{"compound": "bare Ir(111)", "system": "band of the C-C stretch of CH bonded to two C and Co (the lower in wavenumber of 2 such; one mode per cell) at the reacting site after the step CoCp(CO)2 → Co(C5H5)(CO)* + CO*, 1.0 nm² cell", "method": "r2SCAN+rVV10", "remark": "such values missed their lab check in r2SCAN+rVV10; the product may have lower forms", "harmonic frequency ω [cm^-1]": 1138, "harmonic wavenumber ν̃ of the deuterated analogue (D instead of H) [cm^-1]": 1079}
{"compound": "wurtzite GaN", "space_group": "P63mc", "system": "B on Ga's site next to Mn on Ga's site, charge +2, Cs symmetry, local vibrational mode: the 6th highest of 8 found about its light atoms, in a phonon gap", "method": "r2SCAN meta-GGA", "remark": "its lab check passed, but had no case like this", "harmonic frequency ω [cm^-1]": 435, "harmonic vibrational frequency with the defect's ¹¹B replaced by ¹⁰B [cm^-1]": 440}
{"compound": "SiO2(101) (α-cristobalite, 4.9 single silanols/nm²)", "system": "band of the Zr-O stretch of OH bonded to Zr (the lower in wavenumber of 2 such; 2 modes per cell) at the reacting site before the step Zr-O-H* + Hf(NMe2)4 → Zr-O-Hf(NMe2)3* + HNMe2 (earlier: ZrCl4 binds at O-H and loses Cl as HCl, then H2O replaces the grafted group's Cl with OH, releasing HCl (three times)), 1.6 nm² cell", "method": "r2SCAN+rVV10", "remark": "such values missed their lab check in r2SCAN+rVV10; less sure, as it couples to atoms that were held", "intensity-weighted average harmonic wavenumber [cm^-1]": 569, "harmonic wavenumber ν̃ of the deuterated analogue (D instead of H) [cm^-1]": 559}
{"compound": "(-111)-oriented monoclinic HfO2 with a bare surface", "system": "band of the Mo-O stretch of O bonded to Mo (one mode per cell) at the reacting site after the step MoF6 → MoF5* + F*, 1.3 nm² cell", "method": "r2SCAN+rVV10", "remark": "such values missed their lab check in r2SCAN+rVV10; other bonds also changed, which the equation doesn't show; the product may have lower forms", "harmonic frequency ω [cm^-1]": 1062}
{"compound": "β-Si3N4(0001) with 6.0 NH2 and 6.0 NH per nm²", "system": "band of the scissor of NH2 bonded to Hf and Si (mixed with the scissor of NH2 bonded to Hf; 3 modes per cell) at the reacting site before the step N-HfCl(NH2)2* + NH3 → N-Hf(NH2)3* + HCl (earlier: HfCl4 binds at N-H and loses Cl as HCl, then NH3 replaces the grafted group's Cl with NH2, releasing HCl (twice)), 1.5 nm² cell", "method": "r2SCAN+rVV10", "remark": "such values missed their lab check in r2SCAN+rVV10", "intensity-weighted average harmonic wavenumber [cm^-1]": 1574, "harmonic wavenumber ν̃ of the deuterated analogue (D instead of H) [cm^-1]": 1167}
{"compound": "4H-SiC", "space_group": "P63mc", "system": "Be on Si's site next to interstitial F, 4H polytype, charge -1, C1 symmetry, local vibrational mode: the 2nd highest of 5", "method": "PBEsol at r2SCAN's lattice", "remark": "may lie within the host's longitudinal optical band", "harmonic frequency ω [cm^-1]": 957}
{"compound": "bare Cu(111)", "system": "band of the C-C stretch of CH bonded to two C and Ru (the higher in wavenumber of 2 such; 2 modes per cell) at the reacting site after the step RuCp2 → Ru(C5H5)* + C5H5*, 0.9 nm² cell", "method": "rev-vdW-DF2", "remark": "such values missed their lab check in r2SCAN+rVV10; the product may have lower forms", "intensity-weighted average harmonic wavenumber [cm^-1]": 1339}
{"compound": "pristine Ru(0001) slab", "system": "band of the antisymmetric C-H stretch of CH3 bonded to Al (2 modes per cell) at the reacting site after the step AlMe3 → AlMe2* + Me*, 1.0 nm² cell", "method": "rev-vdW-DF2", "remark": "such values missed their lab check in r2SCAN+rVV10; the product may have lower forms", "intensity-weighted average harmonic wavenumber [cm^-1]": 3008}
{"compound": "h-BN", "space_group": "P63/mmc", "system": "complex of a carbon atom occupying a boron lattice site and a magnesium atom occupying a boron lattice site, at the measured lattice, charge +1, C1 symmetry, local vibrational mode: the only one, mainly a stretch of N-C", "method": "HSE06 hybrid DFT", "remark": "may lie within the host's longitudinal optical band", "harmonic frequency ω [cm^-1]": 1606}
{"compound": "otherwise H-covered Si0.25Ge0.75(001)-2×1", "system": "gain peak (mostly the symmetric B-H stretch of BH2 bonded to two Si) in the infrared difference spectrum (after less before, reacting groups only, field normal to the surface, 20 cm-1 line width) of the step B2H6(g) → BH3* + BH3(g) (at the two atoms of one dimer (bare Si and bare Si)), 2.5 nm² cell", "method": "r2SCAN+rVV10", "remark": "the product may have lower forms", "harmonic frequency ω [cm^-1]": 2510}
{"compound": "AlN", "system": "complex of a vacancy on the nitrogen sublattice and a hydrogen interstitial defect, charge -2, Cs symmetry, local vibrational mode: the highest of 3", "method": "RPBE at r2SCAN's lattice", "harmonic frequency ω [cm^-1]": 2048}
{"compound": "hydroxylated α-Al2O3(1-102), with 4.1 terminal OH and 4.1 bridging OH per nm²", "system": "band of the antisymmetric C-H stretch of CH3 bonded to Si (6 modes per cell) at the reacting site after the step O-H* + SiMe3(NMe2) → O-SiMe3* + HNMe2, 1.2 nm² cell", "method": "DFT (PBEsol)", "remark": "such values missed their lab check in r2SCAN+rVV10; the product may have lower forms", "intensity-weighted average harmonic wavenumber [cm^-1]": 3016}
{"compound": "amorphous InGaZnO4 surface carrying 6.9 × 10¹⁴ OH/cm²", "system": "band of the bend of OH bonded to Ga and In (one mode per cell) at the reacting site before the step O-H* + TiCl4 → O-TiCl3* + HCl, 1.2 nm² cell", "method": "rev-vdW-DF2", "remark": "such values missed their lab check in r2SCAN+rVV10; one small patch, and a learned potential made the glass", "harmonic frequency ω [cm^-1]": 918}
{"compound": "Cl-covered Si(001)-2×1", "system": "band of the Ge-Si stretch of Si bonded to three Cl and Ge (mixed with the symmetric Si-Cl stretch of Cl bonded to Si; skeletal bend at Si bonded to three Cl and Ge; one mode per cell) at the reacting site after the step SiCl2(g) + Cl* → SiCl3* (at a surface Ge atom next to Si), 2.4 nm² cell", "method": "rev-vdW-DF2", "remark": "the product may have lower forms", "harmonic frequency ω [cm^-1]": 310}
{"compound": "pristine Mo(110) slab", "system": "band of the Ti-Cl stretch of Cl bonded to Mo and Ti (one mode per cell) at the reacting site after the step TiCl2* → TiCl* + Cl* (earlier: TiCl4 dissociates at its bond to Cl, then the fragment gives Cl to the face), 1.1 nm² cell", "method": "rev-vdW-DF2", "remark": "such values missed their lab check in r2SCAN+rVV10; the product may have lower forms", "harmonic frequency ω [cm^-1]": 324}
{"compound": "α-quartz GeO2", "space_group": "P3121", "system": "complex of a hafnium atom occupying a germanium lattice site and a silicon atom occupying a germanium lattice site, charge 0, C1 symmetry, local vibrational mode: the 2nd highest of 9, mainly a stretch of O-Si", "method": "HSE06 at r2SCAN's lattice", "remark": "its lab check passed, but had no case like this; may lie within the host's longitudinal optical band", "harmonic frequency ω [cm^-1]": 1043}
{"compound": "monoclinic ZrO2", "space_group": "P21/c", "system": "complex of a carbon atom occupying an oxygen lattice site and an yttrium atom occupying a zirconium lattice site, charge +2, at a 3-fold site of O, C1 symmetry, local vibrational mode: the 2nd highest of 2, mainly a stretch of O-C", "method": "r2SCAN meta-GGA", "remark": "its lab check passed, but had no case like this", "harmonic frequency ω [cm^-1]": 922, "harmonic vibrational wavenumber after ¹²C → ¹³C isotopic substitution of the defect's C [cm^-1]": 900, "ω_harm (¹⁶O→¹⁸O, one O at 1.41 Å from defect C) [cm^-1]": 907}
{"compound": "clean Si0.5Ge0.5(001)(2×1)", "system": "band of the Si-Si stretch of SiH3 bonded to Si (mixed with the motion of the slab's own bonds; one mode per cell) at the reacting site after the step Si2H6(g) → Si2H5* + H* (at the two atoms of one dimer (bare Si and bare Si)), 2.5 nm² cell", "method": "rev-vdW-DF2", "remark": "the product may have lower forms", "harmonic frequency ω [cm^-1]": 400}
{"compound": "2H-WSe2", "system": "complex of an oxygen atom occupying a selenium lattice site and an oxygen atom occupying a selenium lattice site, 2H polytype, at the measured lattice, charge 0, D3h symmetry, local vibrational mode: the 2nd highest of 4, shared by the defect's O and O", "method": "RPBE", "harmonic frequency ω [cm^-1]": 480}
{"compound": "zinc-blende GaAs", "space_group": "F-43m", "system": "N on As's site next to Si on As's site, charge -1, Cs symmetry, local vibrational mode: the highest of 6", "method": "PBEsol at r2SCAN's lattice", "vibrational wavenumber in the harmonic approximation using a cell with 64 sites and a single k point [cm^-1]": 459}
{"compound": "rhombohedral AlLaO3", "system": "complex of a nitrogen atom occupying an oxygen lattice site and a vacancy on the lanthanum sublattice, charge +1, C1 symmetry, local vibrational mode: the 2nd highest of 2 found about its light atoms, an asymmetric O-N-O stretch", "method": "PBEsol at r2SCAN's lattice", "remark": "its lab check passed, but had no case like this", "harmonic frequency ω [cm^-1]": 884}
{"compound": "CuAu-type GaInAs2", "system": "complex of a hydrogen interstitial defect and a hydrogen interstitial defect, In and Ga in alternate (001) planes (the real alloy is mostly random), charge 0, Cs symmetry, local vibrational mode: the highest of 4, mainly a stretch of H-H", "method": "RPBE at r2SCAN's lattice", "vibrational wavenumber in the harmonic approximation using a cell with 64 sites and a single k point [cm^-1]": 4045}
{"compound": "ZrHfO4", "space_group": "Pc", "system": "complex of a nitrogen atom occupying an oxygen lattice site and a silicon atom occupying a hafnium lattice site, polar orthorhombic phase, Hf and Zr in alternate (001) planes, charge -1, at a 4-fold site of O, C1 symmetry, local vibrational mode: the highest of 3, mainly a stretch of Si-N", "method": "HSE06 at r2SCAN's lattice", "remark": "its lab check passed, but had no case like this", "harmonic frequency ω [cm^-1]": 1007}
{"compound": "(SH + H)/Ge(100)-(2×1) with one pair on every dimer and all pairs oriented alike along the row", "system": "band of the antisymmetric Hf-Cl stretch of Cl bonded to Hf (one mode per cell) at the reacting site after the step S-H* + HfCl4 → S-HfCl3* + HCl, 1.3 nm² cell", "method": "r2SCAN+rVV10", "remark": "the product may have lower forms", "harmonic frequency ω [cm^-1]": 335, "harmonic wavenumber ν̃ of the deuterated analogue (D instead of H) [cm^-1]": 335}
{"compound": "ZnO", "system": "complex of an aluminum atom occupying a zinc lattice site and a sodium atom occupying a zinc lattice site, charge 0, C1 symmetry, local vibrational mode: the 7th highest of 7, in a phonon gap", "method": "r2SCAN meta-GGA", "remark": "its lab check passed, but had no case like this", "harmonic frequency ω [cm^-1]": 307}
{"compound": "pristine Al(111) slab", "system": "band of the skeletal bend at N bonded to two Al and two C (mixed with the symmetric Al-N stretch of N bonded to two Al and two C; one mode per cell) at the reacting site after the step SiMe3* → SiMe2* + Me* (earlier: SiMe3(NMe2) dissociates at its bond to NMe2), 1.1 nm² cell", "method": "rev-vdW-DF2", "remark": "such values missed their lab check in r2SCAN+rVV10; the product may have lower forms", "harmonic frequency ω [cm^-1]": 482}
{"compound": "InP", "system": "complex of antisite phosphorus on the indium sublattice and antisite phosphorus on the indium sublattice, charge +2, Cs symmetry, local vibrational mode: the 10th highest of 12 found about its light atoms, in a phonon gap", "method": "r2SCAN meta-GGA", "remark": "its lab check passed, but had no case like this; the defect has a further local mode, which wasn't calculated; further local modes may be missing; may depend on the cell's size and k-points", "harmonic frequency ω [cm^-1]": 194}
{"compound": "cubic Y2O3", "space_group": "Ia-3", "system": "Hf on Y's site next to Si on Y's site, charge -1, C1 symmetry, local vibrational mode: the 2nd highest of 2 found about its light atoms, mainly a stretch of O-Si", "method": "RPBE at r2SCAN's lattice", "remark": "its lab check passed, but had no case like this", "harmonic frequency ω [cm^-1]": 681}
{"compound": "hexagonal La2O3", "system": "complex of an aluminum atom occupying a lanthanum lattice site and a hydrogen interstitial defect, charge -1, Cs symmetry, local vibrational mode: the 6th highest of 7, mostly of atoms other than the defect's H and Al", "method": "r2SCAN meta-GGA", "remark": "its lab check passed, but had no case like this", "harmonic frequency ω [cm^-1]": 661}
{"compound": "molybdenite (MoS2)", "space_group": "P63/mmc", "system": "complex of a carbon atom occupying a sulfur lattice site and a nitrogen atom occupying a sulfur lattice site, 2H polytype, at the measured lattice, charge -1, C3v symmetry, local vibrational mode: the 3rd highest of 4, 2-fold degenerate", "method": "DFT (PBEsol)", "harmonic frequency ω [cm^-1]": 639}